Within r²SCAN, AgAu₅Sc₆ (space group Cmmm, orthorhombic) is found to have a nearest neighbours (Sc–Au) of 2.82 Å and a nearest neighbours (Sc–Ag) of 2.96 Å.
Within r²SCAN, CuInMn₄Se₈ (space group F4̄3m, cubic) is found to have a nearest neighbours (Cu–Se) of 2.43 Å, a nearest neighbours (In–Se) of 2.57 Å and a nearest neighbours (Mn–Se) of 2.58 Å.
Within r²SCAN, CuO₈ScW₂ (space group C2/c, monoclinic) is found to have a nearest neighbours (W–O) of 1.80 Å, a nearest neighbours (Sc–O) of 2.07 Å and a nearest neighbours (Cu–O) of 2.09 Å.
Within r²SCAN, Fe₂Hf₃Ru (space group P4/mmm, tetragonal) is found to have a nearest neighbours (Hf–Fe) of 2.72 Å and a nearest neighbours (Hf–Ru) of 2.78 Å.
Within r2SCAN+rVV10, C10H8Br2CdN2 (space group Pban) is found to have a nearest neighbours (H–C) of 1.08 Å, a nearest neighbours (N–C) of 1.34 Å, a nearest neighbours (C–C) of 1.38 Å, a nearest neighbours (N–Cd) of 2.35 Å and a nearest neighbours (H–Br) of 2.74 Å.
Within r²SCAN, AuTa₂Zn (space group P4mm, tetragonal) is found to have a nearest neighbours (Au–Zn) of 2.78 Å and a nearest neighbours (Ta–Ta) of 2.83 Å.
HfOS (space group P2₁3, cubic) was studied in r²SCAN, where its nearest neighbours (Hf–O) equals 2.08 Å and its nearest neighbours (Hf–S) equals 2.57 Å.
CaGa₂Ni₅ (space group Immm, orthorhombic) was studied in r²SCAN, where its nearest neighbours (Ni–Ga) equals 2.30 Å and its nearest neighbours (Ca–Ga) equals 2.98 Å.
K₃NaO₆Pb₂ (space group C2/m, monoclinic) was studied in r²SCAN, where its nearest neighbours (Pb–O) equals 2.23 Å, its nearest neighbours (Na–O) equals 2.42 Å and its nearest neighbours (K–O) equals 2.61 Å.
Within r2SCAN+rVV10, Ag₂F₆Hg (space group P1̄, triclinic) is found to have a nearest neighbours (Ag–F) of 2.07 Å and a nearest neighbours (Hg–F) of 2.12 Å.
ScZr3C4 (space group P2/c) was studied in r²SCAN, where its nearest neighbours (Zr–C) equals 2.33 Å and its nearest neighbours (Sc–C) equals 2.36 Å.
Within r²SCAN, B₂CuNi₅ (space group Immm, orthorhombic) is found to have a nearest neighbours (Ni–B) of 2.01 Å and a nearest neighbours (Ni–Cu) of 2.51 Å.
IrRu (space group P6̄m2, hexagonal) was studied in r²SCAN, where its nearest neighbours (Ru–Ir) equals 2.67 Å.
C₁₀H₁₂CdN₂O₈S₂ (space group P2₁/c, monoclinic) was studied in r2SCAN+rVV10, where its nearest neighbours (H–O) equals 0.98 Å, its nearest neighbours (H–C) equals 1.08 Å, its nearest neighbours (N–C) equals 1.34 Å, its nearest neighbours (C–C) equals 1.39 Å, its nearest neighbours (O–S) equals 1.46 Å and its nearest neighbours (Cd–O) equals 2.29 Å.
quadruple perovskite Cr₄Cu₃LaO₁₂ was studied in r2SCAN+U, where its nearest neighbours (Cu–O) equals 1.88 Å, its nearest neighbours (Cr–O) equals 1.97 Å and its nearest neighbours (La–O) equals 2.60 Å.
Within r²SCAN, In₃IrLa₃Si₂ (space group P6̄2m, hexagonal) is found to have a nearest neighbours (Ir–In) of 2.87 Å, a nearest neighbours (In–Si) of 2.91 Å and a nearest neighbours (La–Ir) of 3.03 Å.
Au₂EuIn₄ (space group Pnma, orthorhombic) was studied in r²SCAN, where its nearest neighbours (Au–In) equals 2.81 Å and its nearest neighbours (Eu–In) equals 3.31 Å.
Within r²SCAN, AcN₃U (space group Pm3̄m, cubic) is found to have a nearest neighbours (U–N) of 2.15 Å and a nearest neighbours (Ac–N) of 3.05 Å.
Within r²SCAN, B₆NbZr₂ (space group P6/mmm, hexagonal) is found to have a nearest neighbours (B–B) of 1.82 Å, a nearest neighbours (Nb–B) of 2.46 Å and a nearest neighbours (Zr–B) of 2.53 Å.
Within r²SCAN, Sc9Mg5Ni4 (space group P4/mmm) is found to have a nearest neighbours (Sc–Ni) of 2.55 Å, a nearest neighbours (Mg–Mg) of 2.99 Å and a nearest neighbours (Sc–Mg) of 3.11 Å.
Al₃Pd₂Sc₂ (space group C2/m, monoclinic) was studied in r²SCAN, where its nearest neighbours (Pd–Al) equals 2.52 Å and its nearest neighbours (Sc–Pd) equals 2.75 Å.
Within r²SCAN, C₄TaZr₄ (space group I4/m, tetragonal) is found to have a nearest neighbours (Zr–C) of 2.21 Å and a nearest neighbours (Ta–C) of 2.23 Å.
Within r²SCAN, Au₂La₂Zn₁₅ (space group R3̄m, rhombohedral) is found to have a nearest neighbours (Zn–Zn) of 2.58 Å, a nearest neighbours (Au–Zn) of 2.73 Å and a nearest neighbours (La–Au) of 3.08 Å.
Within r²SCAN, MgNi5P3 (space group Cmcm) is found to have a nearest neighbours (Ni–P) of 2.12 Å and a nearest neighbours (Mg–Ni) of 2.90 Å.